With DFT-r2SCAN, we obtain for MnNi₂RhN (P4/mmm, No. 123) a magnetisation of 0.081 T and a spin polarisation at Fermi level of -7 %. Calculations on Ba2FeIr3O12 (R-3m) with DFT-r2SCAN yield a magnetisation of 0.049 T and a spin polarisation at Fermi level of -80 %. With r²SCAN+rVV10, we obtain for SrIrCl₆ (C2/c, No. 15) a magnetisation of 0.060 T and a spin polarisation at Fermi level of -98 %. Calculations on NbFe₂Ni (P4/mmm, No. 123) with DFT-r2SCAN yield a magnetisation of 0.66 T and a spin polarisation at Fermi level of -90 %. With DFT-r2SCAN, we obtain for La2CuZnO6 (R-3) a magnetisation of 0.099 T and a spin polarisation at Fermi level of 96 %. With r²SCAN+U, we obtain for Sr₃Co₃O₈ (Cm, No. 8) a magnetisation of 0.20 T. With DFT-r2SCAN, we obtain for CaScCo4 (F-43m) a magnetisation of 0.66 T and a spin polarisation at Fermi level of -78 %. With r²SCAN+U, we obtain for V₆O₇F₅ (Pm, No. 6) a magnetisation of 0.66 T and a spin polarisation at Fermi level of 100 %. With r²SCAN+U+rVV10, we obtain for RbCuPuBr₆ (C2/c, No. 15) a magnetisation of 0.15 T and a spin polarisation at Fermi level of 100 %. With DFT-r2SCAN, we obtain for Fe₁₃Co₂ (C2/m, No. 12) a magnetisation of 2.54 T and a spin polarisation at Fermi level of -63 %. With r²SCAN+rVV10, we obtain for SrGa₂PaI₈ (P2/m, No. 10) a magnetisation of 0.023 T. With DFT-r2SCAN, we obtain for FePt4Zn3 (Pmma) a magnetisation of 0.39 T and a spin polarisation at Fermi level of -23 %. Calculations on Pd5Pt5Au2 (P-1) with DFT-r2SCAN yield a magnetisation of 0.17 T and a spin polarisation at Fermi level of -20 %. With DFT-r2SCAN, we obtain for MnSn₄ (I4/mmm, No. 139) a magnetisation of 0.33 T and a spin polarisation at Fermi level of 11 %. With DFT-r2SCAN, we obtain for Ti₃Cu₂Al (P4/mmm, No. 123) a magnetisation of 0.11 T and a spin polarisation at Fermi level of 7 %. Calculations on Cs₂U₂TiS₆ (C2/m, No. 12) with r²SCAN+rVV10 yield a magnetisation of 0.22 T and a spin polarisation at Fermi level of 100 %. With DFT-r2SCAN, we obtain for Y₄Rh (I4₁/amd, No. 141) a magnetisation of 0.076 T and a spin polarisation at Fermi level of 5 %. Calculations on LiBaTiF₆ (C2/c, No. 15) with r²SCAN+U yield a magnetisation of 0.086 T. With DFT-r2SCAN, we obtain for NaMn₅Se₈ (Cm, No. 8) a magnetisation of 0.76 T and a spin polarisation at Fermi level of 100 %. With r²SCAN+U, we obtain for AgMn₂PaO₆ (R3, No. 146) a magnetisation of 0.76 T. Calculations on Sr₅Pu₃O₁₂ (Amm2, No. 38) with r²SCAN+U yield a magnetisation of 0.37 T. With DFT-r2SCAN, we obtain for CrFe₄Rh₅ (P4/mmm, No. 123) a magnetisation of 1.83 T and a spin polarisation at Fermi level of -37 %. With r²SCAN+U, we obtain for CrV₂O₆ (C2, No. 5) a magnetisation of 0.40 T. With DFT-r2SCAN, we obtain for Fe₂IrGa (F-43m, No. 216) a magnetisation of 1.30 T and a spin polarisation at Fermi level of -45 %.